Computed values

We ran rev-vdW-DF2 on the reaction Si(CH3)3(N(C(CH3)(NCH3))(CH3))* → Me-amd* + Si(CH3)3* on Cu(111) (Me-amd: N,N'-dimethylacetamidinate) (remark: this method missed its lab check) and found that its ETS − EIS, with the adsorbed reactant as initial state is 1.29 eV and its apparent activation energy relative to the gas-phase reactant is 0.32 eV.
We ran r²SCAN+rVV10//rev-vdW-DF2 on the reaction cyclo[C(C(CH2)2)CHCHC(CH3)CHCH]* → cyclo[C(C(CH2)2)CCHC(CH3)CHCH]* + H* on Ru(10-15) (remark: the same calculation in rev-vdW-DF2 missed its lab check) and found that its ETS − EIS, with the adsorbed reactant as initial state is 0.55 eV.
We ran RPBE//rev-vdW-DF2 on the elementary step SiCl₃OH* → SiCl₃* + OH* over the Si termination of hexagonal MoSi₂(10-11) (remark: the reactant is unbound in this method, so this means little) and found that its ETS − EIS, with the adsorbed reactant as initial state is 0.93 eV.
We ran rev-vdW-DF2 on the reaction SiHN(CH3)2* → N(CH3)2* + SiH* on Si-terminated NiSi2(111) (remark: this method missed its lab check) and found that its ETS − EIS, with the adsorbed reactant as initial state is 0.43 eV.
When dissociation of adsorbed SiICH₂CHCH₂ into SiCH₂CHCH₂* and I* on Si-terminated CoSi₂(111) is calculated with optB88-vdW//rev-vdW-DF2 (remark: the same calculation in rev-vdW-DF2 missed its lab check), the ETS − EIS, with the adsorbed reactant as initial state is 0.41 eV.
When the reaction Ir(CH2CHCHCH2)(Cp)* → Ir(Cp)* + CH2CHCHCH2* on Ir(111) is calculated with RPBE//rev-vdW-DF2 (remark: only an estimate, as no saddle converged; the reactant is unbound in this method, so this means little), the ETS − EIS, with the adsorbed reactant as initial state is 1.10 eV.
We ran optB88-vdW//rev-vdW-DF2 on CH₂NH(ads) → CH₂N(ads) + H(ads) on Si-terminated C54-phase TiSi₂(111) (remark: the same calculation in rev-vdW-DF2 missed its lab check) and found that its ETS − EIS, with the adsorbed reactant as initial state is 1.30 eV and its apparent activation energy relative to the gas-phase reactant is -0.41 eV.
When SiICH₂CHCH₂_ad → SiCH₂CHCH₂_ad + I_ad on PtSi (011) (Si-terminated, axes b < a < c) is calculated with r²SCAN+rVV10//rev-vdW-DF2 (remark: the same calculation in rev-vdW-DF2 missed its lab check), the ETS − EIS, with the adsorbed reactant as initial state is 0.46 eV.
We ran RPBE//rev-vdW-DF2 on the reaction Ni(CH2CHCH2)* → Ni* + CH2CHCH2* on Al/Ni-terminated NiAl(110) and found that its ETS − EIS, with the adsorbed reactant as initial state is 1.56 eV.
When the surface reaction Ti(NH)I₄(ads) → Ti(HI)NI₃(ads) on TiN(100) with N/Ti termination is calculated with optB88-vdW//rev-vdW-DF2 (remark: the same calculation in rev-vdW-DF2 missed its lab check; a much lower path may exist; only an estimate, as no saddle converged), the ETS − EIS, with the adsorbed reactant as initial state is 4.29 eV.
We ran optB88-vdW//rev-vdW-DF2 on the reaction CH3Br* → CH3* + Br* on Mo(111) (remark: the same calculation in rev-vdW-DF2 missed its lab check) and found that its ETS − EIS, with the adsorbed reactant as initial state is 0.09 eV and its apparent activation energy relative to the gas-phase reactant is -0.65 eV.
We ran rev-vdW-DF2 on CHC* → CH* + C* on the Mo/N-terminated β-Mo₂N(001) surface (remark: this method missed its lab check; the saddle has no imaginary mode on a rigid slab; a much lower path may exist) and found that its ETS − EIS, with the adsorbed reactant as initial state is 1.61 eV.
We ran optB88-vdW//rev-vdW-DF2 on the reaction CCHCHCHCCH2CH2CO* → CCHCHCHCCHCH2CO* + H* on Rh(211) (remark: the same calculation in rev-vdW-DF2 missed its lab check) and found that its ETS − EIS, with the adsorbed reactant as initial state is 0.56 eV.
We ran RPBE//rev-vdW-DF2 on the reaction Hacac* → acac* + H* on Al/Sc-terminated Al3Sc(111) (Hacac: acetylacetone (enol), acac: acetylacetonate) and found that its ETS − EIS, with the adsorbed reactant as initial state is 0.57 eV and its apparent activation energy relative to the gas-phase reactant is 0.40 eV.
When the surface reaction CH₃NH* → CH₂NH* + H* on the Al-terminated γ-TiAl(110) surface is calculated with optB88-vdW//rev-vdW-DF2 (remark: the same calculation in rev-vdW-DF2 missed its lab check), the ETS − EIS, with the adsorbed reactant as initial state is 1.48 eV.
When the reaction SiHN(C(CH3)(NCH3))(CH3)* → SiN(C(CH3)(NCH3))(CH3)* + H* on Ni/Si-terminated NiSi(111) is calculated with optB88-vdW//rev-vdW-DF2 (remark: the same calculation in rev-vdW-DF2 missed its lab check; the surface itself rearranges), the ETS − EIS, with the adsorbed reactant as initial state is 0.13 eV.